First-principles data

Compound  Space group  Case  Method  Remark  Result
amorphous InGaZnO_x (In/Ga/Zn molar ratio 1/1/4)  -  O atom (bonded to 1 In, 1 Ga and 1 Zn; 2.96 Å from the defect) at interstitial H (charge +1; as a hydroxyl; nearest metals Zn at 2.4 Å, Ga at 2.4 Å, Zn at 2.6 Å, In at 2.7 Å and Ga at 3.3 Å)  HSE06 on r²SCAN geometries  such values missed their lab check; a learned potential made the glass; includes a lasting rearrangement of the glass  ¹⁷O quadrupolar coupling constant C_Q 5.01 MHz
amorphous Ga-Zn oxide (Ga:Zn = 1:5)  -  Zn atom (bonded to 4 O; 3.83 Å from the defect) at an O vacancy (charge +2; the missing O was bonded to 4 Zn; nearest metals Zn at 2.3 Å, Zn at 2.4 Å, Zn at 2.6 Å, Zn at 3.3 Å and Zn at 3.4 Å)  r2SCAN meta-GGA  not checked against measurements; a learned potential made the glass; without the cell's charged background, about 0.2 eV higher per unit of positive charge; with the core hole its sign may differ  initial-state zinc 1s core-electron binding energy minus its mean value in the film without defects -0.18 eV; initial-state chemical shift of the Zn 1s XPS binding energy from the same atom's defect-free value 0.11 eV
NbN  P-6m2  Rh diffusion via vacancies, on the N sublattice, in a pair with one N vacancy  r2SCAN meta-GGA  -  rhodium Bader net charge in the minimum-energy state -1.39 e; magnetic moment of Rh in the lowest-energy state 0 μ_B; ΔV_rel (ground state) 15.2 Å3; minimum Rh-N distance in the ground state 2.25 Å; minimum Rh-Nb distance in the ground state 2.27 Å
IM2 in aqueous acid hydrolysis (H3O⁺) of the Si–N bond of the silicon nitride model cluster Si(OH)3–NHSi(NH2)3  -  3 further explicit waters, etchant at 1 mol/L, associative path; at this point: adduct  B3LYP-D4/C-PCM  -  Si–N distance to the leaving group 2.075 Å
the reaction Ru(C2H5)(Cp)* → Ru(C2H5)* + (Cp)* on Ru(10-11)  -  -  harmonic transition-state theory on RPBE//rev-vdW-DF2  the barrier may be too low, as DFT didn't follow the whole path  log10 of the reverse reaction rate per site in s⁻¹ at unit coverages and 300 °C 4.1
gas-phase abstraction reaction of SiH(CH3)3 with CH3 to give SiH(CH2)(CH3)2 and CH4  -  -  ωB97M-V//ωB97X-D3(BJ)  -  ratio of the Eckart tunneling-corrected to the uncorrected rate constant for the highest TS at 100 °C 13; ratio of the Eckart tunneling-corrected to the uncorrected rate constant for the highest TS at 200 °C 4.3; ratio of the Eckart tunneling-corrected to the uncorrected rate constant for the highest TS at 300 °C 2.6; ratio of the Eckart tunneling-corrected to the uncorrected rate constant for the highest TS at 400 °C 2
gas-phase ion-pair formation e⁻ + PMe2(NEt2) → PMe2⁻ + NEt2⁺ (rearranged) + e⁻  -  -  CCSD(T)//ωB97X-D3(BJ)  not checked against measurements  thermodynamic threshold (T = 0 K) 7.46 eV
InP  -  substitutional Rh on the In site, charge +2, atom: P with 1 Rh at 2.27 Å and 3 In at 2.65 Å, 2.3 Å from the defect  HSE06 ΔSCF on r²SCAN geometries  such values missed their lab check, which had only other elements; one k-point can split like atoms by about 0.3 eV  P 2p BE shift vs. pristine crystal 1.03 eV
simulation model 2 of a non-crystalline SiO2 layer over non-crystalline InGaZnO4  -  Si atom (bonded to 4 O at 1.60 to 1.64 Å; 3.4 Å from the defect's centre; 1.2 Å into the amorphous SiO2 from the interface) at an O vacancy (charge 0; 2.9 Å into the amorphous SiO2 from the interface) in a stack  r²SCAN ΔSCF on HSE06 geometries  atoms' shifts narrowly missed their lab check; one small model of the interface; includes a wider rearrangement of the stack; atoms move off their sites; the carrier is trapped on other atoms nearby; the frozen core made Si's shifts 12% too large in test molecules  Si 2p BE shift (reference: mean peak position inside the amorphous SiO2, defect absent) -0.46 eV
α-Al2O3  R-3c  complex of substitutional La on the Al site and substitutional Zr on the Al site, charge 0, spin 1/2, about C3 symmetry, nucleus: Zr with 6 O at 2.08 to 2.13 Å, part of the defect and with the most spin  HSE06 hybrid DFT  not checked against measurements  ⁹¹Zr nuclear quadrupole coupling constant (NQCC) 7.98 MHz; quadrupole asymmetry parameter 0.00
clean Rh(111)  -  surface Rh atom (bonded to 9 Rh, and to Al of the adsorbate; level with the adsorbate-free surface's top heavy atom) beside the adsorbed product of the step AlMe3 → AlMe2* + Me*, surface coverage 1.01 nm⁻²  r²SCAN ΔSCF on r²SCAN+rVV10 geometries  its lab check passed, but had no case like this; the product may have lower forms  E_B(Rh 3d5/2) (E_F = 0, calibrated to one experimental line) 306.88 eV; Rh 3d5/2 CLS relative to the substrate component -0.34 eV; initial-state contribution to the Rh 3d5/2 core-level shift relative to the substrate peak -0.52 eV; final-state relaxation term in BE(Rh 3d5/2) − BE(substrate Rh 3d5/2) 0.18 eV
a P vacancy near the interface of pseudomorphic In0.5Ga0.5As on InP(001)  -  5.2 Å into the InP from interface 1, at a site bonded to 4 In  HSE06 hybrid DFT  one site in one model; one charge is only metastable; this method missed its lab check  vertical trap level above E_V of In0.5Ga0.5As, charge state +3 → +2 0.41 eV; lattice relaxation energy following the vertical +3 → +2 transition 0.45 eV; ΔQ (+3/+2) 7.3 amu^½ Å
Mo2C  Pbcn  dissolved Na, chemical potentials bounded by the elemental phases or spontaneous vacancy formation, competing compounds not considered  RPBE on r²SCAN geometries  the same calculation in r2SCAN missed its lab check  Q (V_Mo mechanism, equilibrium, Mo-rich, from the most stable site) 5.07 eV; equilibrium E_a for Mo-vacancy-assisted diffusion from the ground-state site, C-rich 4.79 eV
NbSi2  P6222  complex of O in an interstitial position and a Nb vacancy  PBEsol + defect scattering theory  not checked against measurements; another form has nearly the same energy  orientationally averaged specific residual resistivity (dilute limit) 70.8 μΩ cm per at.%
amorphous oxide of In and Zn in the atomic ratio 2:1  -  Zn atom (bonded to 4 O; 2.96 Å from the defect) at an O vacancy holding two H (charge +2; as one H on metal and a hydroxyl; the missing O was bonded to 1 In and 2 Zn; nearest metals Zn at 1.7 Å, In at 2.1 Å, Zn at 2.5 Å, In at 3.4 Å and In at 3.5 Å)  HSE06 on r²SCAN geometries  such values missed their lab check; a learned potential made the glass  ⁶⁷Zn C_Q -28.3 MHz
Nb_3 on TiN(111):NH, with NH in all sites of the next N layer  -  most stable configuration found, no reaction with the surface  DFT (PBEsol)  the same calculation in r2SCAN+rVV10 missed its lab check; rests on an intact structure that is metastable against reacting with the surface; the program warned about an electronic state; an idealized termination  average binding energy per atom of the supported cluster, free-atom reference (positive = bound) 6.04 eV
P-for-Al substitution at the Σ5 (210)[001] symmetric tilt grain boundary in RuAl of CsCl type  -  1.19 nm² per solute atom  RPBE  not checked against measurements  Rice-Wang change in cleavage work per impurity atom (negative when embrittling), impurity left in place on cleavage 0.31 eV
RhF6 adsorbed on Si-terminated MnP-structured RhSi(011) (b < a < c) precovered with 20.2 Rh nm⁻²  -  surface cell area 1.58 nm²  r²SCAN+rVV10//rev-vdW-DF2  the same calculation in rev-vdW-DF2 missed its lab check on clean surfaces; an adsorbed state may be short-lived  adsorption energy (negative values indicate binding) -6.56 eV
amorphous oxide of In and Zn in the atomic ratio 1:1  -  In atom (neighbours O at 2.10, 2.12, 2.18, 2.21, 2.24 and 2.27 Å; nearest metal Zn at 3.14 Å; 3.05 Å from the defect) at interstitial H (charge +1; as a hydroxyl; nearest metals In at 2.6 Å, In at 2.7 Å, In at 2.8 Å, Zn at 3.0 Å and In at 3.1 Å)  r2SCAN meta-GGA  such values missed their lab check, which had only other elements; a learned potential made the glass  ¹¹⁵In quadrupolar coupling constant C_Q 151 MHz; η (EFG) 0.49
isolated slab with 6 metal-atom layers built from bulk P21/c Hf0.5Zr0.5O2 in the (111) orientation  -  Hf and Zr in alternate planes, bare, doped with 2 N for O and 1 O vacancy per 49 Å² cell, dopants in the second cation layer  r²SCAN+rVV10  this method missed its lab check; includes a lasting rearrangement of the host  dopant segregation energy ΔE_seg from the middle of the film (negative when favoured) -0.395 eV per N
oxygen vacancy near the interface between amorphous Al2O3 and ZnO(11-20)  -  depth in ZnO = 0.5 Å relative to interface 1, first-shell neighbours 1×Al, 3×Zn  HSE06 hybrid DFT  one site in one model; this method missed its lab check  U_eff (q = +1) -0.40 eV
reconstructed bare m-HfO2 (001), with O swapped for 2 F at 11.4 nm⁻²  -  recoil ejection of HfF from the surface, HfF (bridging ligands included) given a 22.13 eV kick normal to and out of the surface, 3 Hf-O, 3 Hf-F and 1 F-Hf bonds to the surface, Hf lying 1.41 Å below the top atom, 1.06 nm² lateral cell, 0 K, one MD run, desorbing fragment = kicked atoms with retained ligands, minus any that broke loose  r²SCAN molecular dynamics  may be off, as the trajectory didn't conserve energy well  magnetic moment within the departing fragment's atomic spheres at 313.66 fs 0.00 μ_B; magnetic moment within the departing fragment's atomic spheres at 351 fs 0.00 μ_B
Pt interstitial in a-Ta50C25N25  -  relaxation started from the biggest holes in the network, averaged over sites  r2SCAN meta-GGA  a learned potential made the glass  net Bader charge on Pt at the saddle point of the lowest-barrier jump -0.72 e; Bader volume of Pt at the saddle point of the lowest-barrier hop 20.1 Å3; atomic magnetic moment of Pt at the saddle of the minimum-barrier hop 0 μ_B; nearest-neighbour distance of Pt at the saddle point of the lowest-barrier hop 2.12 Å
TaN  Fm-3m  free-standing 1.76 nm thick (100) film, 8-layer slab at 300 K, current in the [011] direction  r2SCAN meta-GGA  not checked against measurements  ballistic Landauer conductance per width 26.8 G₀/nm; area-normalized ballistic conductance 1.18 ×10¹⁵ S/m²; ratio of ballistic conductance per cross-sectional area to that of the bulk 0.717; electrical conductivity normalized to the bulk value for the same constant relaxation time 0.571